r2SCAN+rVV10 gives Cs2NaHoCl6 (space group Fm-3m) a compression modulus of 25 GPa.
r2SCAN+U gives MgMnGaO₄ (space group P4₁22) a compression modulus of 168 GPa.
r2SCAN+rVV10 predicts that VTeSe (space group C2/m) has a compression modulus of 34 GPa.
r2SCAN+rVV10 gives sodium astatide (space group Fm3̄m) a compression modulus of 17 GPa.
r²SCAN predicts that Zr6AgBi (space group Fmmm) has a compression modulus of 97 GPa.
r2SCAN+rVV10 predicts that C₅H₆N₃NaO₇ (space group P2₁/m) has a compression modulus of 23 GPa.
r²SCAN gives Sc₂PdAg (space group Fm3̄m) a compression modulus of 105 GPa.
r²SCAN gives La₂ScHfPt₂ (space group Ibam) a compression modulus of 86 GPa.
r²SCAN gives Ti3NbGe2C2 (space group P3m1) a compression modulus of 176 GPa.
r²SCAN gives YSc2AgO (space group P4/mmm) a compression modulus of 100 GPa.
r²SCAN predicts that Ni2SnAs (space group Pmmn) has a compression modulus of 138 GPa.
r²SCAN predicts that YAuPb (space group F-43m) has a compression modulus of 80 GPa.
r²SCAN predicts that Sr₂MgSn₂ (space group C2/m) has a compression modulus of 37 GPa.
r2SCAN+rVV10 gives Ba4In2Se2S5 (space group P4/mbm) a compression modulus of 39 GPa.
r²SCAN predicts that Hf₃Ir₅B₂ (space group P4/mbm) has a compression modulus of 272 GPa.
r2SCAN+rVV10 gives Ba₈PN₂ (space group C2/m) a compression modulus of 8 GPa.
r²SCAN gives Sc₃CuAl₃Si₂ (space group P6̄2m) a compression modulus of 107 GPa.
r²SCAN gives ZrTi₂Al₃ (space group Cmmm) a compression modulus of 112 GPa.
r²SCAN predicts that praseodymium disilicide (space group I4₁/amd) has a compression modulus of 84 GPa.
r2SCAN+U predicts that palladium cobalt oxide delafossite has a compression modulus of 227 GPa. Experimentally, it has a bulk modulus of 224 GPa (delafossite, 3rd-order Birch-Murnaghan fit, high-pressure XRD).
r²SCAN gives La₂Rh₃CuP₄ (space group P4̄m2) a compression modulus of 146 GPa.
r²SCAN predicts that Sr₂CuInO₃S (space group P4/nmm) has a compression modulus of 93 GPa.
r²SCAN gives ThP₄O₁₂ (space group P1̄) a compression modulus of 50 GPa.
r2SCAN+rVV10 predicts that ordered LaTe₀.₂₅S₀.₇₅ (space group P6₃/mmc) has a compression modulus of 79 GPa.
r2SCAN+rVV10 predicts that Al3Te4 (space group R-3m) has a compression modulus of 36 GPa.
r2SCAN+rVV10 gives K₂EuGeSe₅ (space group P2₁/c) a compression modulus of 28 GPa.
r²SCAN predicts that Na₃LiMo₂O₈·6H₂O (space group R3c) has a compression modulus of 31 GPa.
r²SCAN gives RuRhPdPt (space group P4mm) a compression modulus of 259 GPa.
r²SCAN predicts that Ba2Ir2Ge2B (space group C2/m) has a compression modulus of 62 GPa.
r2SCAN+rVV10 gives C₁₄H₄₂CdN₄O₁₆ (space group C2) a compression modulus of 20 GPa.
r²SCAN predicts that ordered SrSn₁.₅Ge₀.₅ (space group Pmm2) has a compression modulus of 37 GPa.
r2SCAN+U predicts that NiVSbO6 (space group P-31c) has a compression modulus of 154 GPa.